Formula; Case; Method; Remark; Distance from the As atom to its nearest neighbour, F (charge +4) [Å]; Distance from the As atom to its nearest neighbour, F (charge +3) [Å]; Distance from the As atom to its nearest neighbour, F (charge +2) [Å]; Distance from the As atom to its nearest neighbour, F (charge +1) [Å]; Distance from the As atom to its nearest neighbour, F (charge 0) [Å]; Distance from the As atom to its nearest neighbour, F (charge -1) [Å]
fluorite CaF2; As interstitial (As_i); r²SCAN; this charge state isn't settled; 1.82; 1.89; 2.00; 2.06; 2.05; 2.11